Simulation summary

Q: What does r²SCAN+rVV10 give for Cu2BeGeTe4 (I-4)?
A: The bulk modulus K is 60 GPa.

Q: What does r²SCAN+rVV10 give for the (001) surface of MnSbS3 (C2/m)?
A: The ionisation energy is 6.03 eV.

Task: estimate the DFT (r2SCAN) result for the (201) facet of Mn2Ni5Ge (Pbam).
Answer: γ_surf 1.84 J/m²

Task: estimate the DFT-PBEsol result for the (11-21) facet of BaAl5 (P6/mmm).
Answer: electron work function 3.66 eV

Q: What does an optimally tuned hybrid give for CaAl2O4 (P21/m)?
A: The calculated energy gap is 8.42 eV.

Task: estimate the DFT (r2SCAN) result for Ta2Pt3S8 (Pbam).
Answer: volume 20.7 Å³/atom

Q: What does DFT (r2SCAN) give for BaSrNi (C2/m)?
A: The volume is 41.1 Å³/atom.

Task: estimate the DFT (r2SCAN) result for T2-MgAl2C2.
Answer: minimum anti-site pair energy 2.34 eV

Q: What does vdW-DF3-opt2 give for Al(SH)S (Cmc21)?
A: The theoretical density is 2.23 g/cm^3 and the energy above the lowest-energy combination of other phases is 15 meV atom⁻¹.

Q: What does DFT (r2SCAN) give for CrVO4-type InVO4?
A: The equilibrium crystal shape (ECS) elongation is 1.3, the flatness of the equilibrium crystal shape is 1.27, the fraction of the Wulff shape covered by the predominant {hkl} family is 31 %, the mean surface energy of the equilibrium morphology is 0.838 J/m², the nanoparticle formation energy (size 5 nm) is -2.187 eV atom⁻¹ and the sphericity of the equilibrium crystal shape is 0.91.

Q: What does the study of doping limits (r²SCAN, against HSE06's band edges) give for Zn2Ti3O8 (P63mc)?
A: The n-type doping limit (E_CBM − EF) is 0.32 eV and the p-type dopability limit above the valence band edge is 2.24 eV.

Task: estimate the DFT (r2SCAN) result for a F interstitial (F_i) in B1 InP.
Answer: relaxation volume of one F interstitial 43.5 Å^3 and change in the cell's net magnetic moment due to a single fluorine interstitial 0.00 μ_B

Q: What does r²SCAN+rVV10 give for a neutral Se vacancy in Sn2Sb2Se5 (P-3m1) (Se-rich)?
A: The formation enthalpy is 1.56 eV.

Q: What does DFT (r2SCAN) give for Ti6Co7Al16 (Fm-3m)?
A: The magnetization M is 0.13 Bohr magnetons per atom.

Q: What does hybrid DFT (HSE06) give for Ca7Pt24GeO48 (Cmm2)?
A: The magnetization M is 0.00 Bohr magnetons per atom.

Task: estimate the r²SCAN+rVV10 result for NbRu2Pt (P4/mmm).
Answer: theoretical density 13.90 g/cm^3, energy above the lowest-energy combination of other phases -15 meV atom⁻¹, cohesive energy per atom 7.01 eV atom⁻¹ and density of states at the Fermi level 0.69 per eV per atom

Task: estimate the r²SCAN+U+rVV10 result for the (100) surface of SnVO4 (I41md).
Answer: ionisation energy 5.72 eV

Task: estimate the DFT (r2SCAN) result for BaAg2Au3 (Cmcm).
Answer: bulk modulus K 61 GPa

Task: estimate the hybrid DFT (HSE06) result for AgCd15O8Te8 (C2).
Answer: calculated energy gap 0.46 eV

Task: estimate the DFT (r2SCAN) result for TaRu4Ga3 (I4/mmm).
Answer: adsorption energy of CO calculated with the r²SCAN functional -2.38 eV

Task: estimate the r²SCAN+U+rVV10 result for CuMg2V2O8 (P21/c) (remark: the magnetic order is undecided).
Answer: maximum local magnetic moment 0.71 μ_B, spontaneous magnetization 0.08 T and min(E_non-FM) − EFM 0.0 meV per magnetic atom

Task: estimate the G0W0 with the Bethe-Salpeter equation (from r²SCAN) result for Li6Si2O7 (P-421m) (remark: estimated for the indirect exciton, with the direct one at 7.31 eV).
Answer: calculated Eg^opt (G0W0+BSE) 7.11 eV

Q: What does DFT (r2SCAN) give for La2B4O9 (P-1)?
A: The theoretical density is 4.98 g/cm^3, the energy above the lowest-energy combination of other phases is 5 meV atom⁻¹ and the cohesive energy per atom is 6.98 eV atom⁻¹.

Q: What does DFT (r2SCAN) give for the (110) facet of Heusler Ni2VAl (no spin)?
A: The γ_surf is 2.11 J/m².